First-principles data

interstitial H near the interface of Al2O3 on As-terminated In0.5Ga0.5As(001), 1.2 Å into the In0.5Ga0.5As from interface 2, the lower As-terminated (001) face of In0.5Ga0.5As against Al2O3, bonded to 1 As at charge +1, bonded to 1 As at charge -1 / r2SCAN (remark: one site in one model; one charge is only metastable; the same calculation in HSE06 missed its lab check) / transition level above valence band of In0.5Ga0.5As (+1/0): 1.85 eV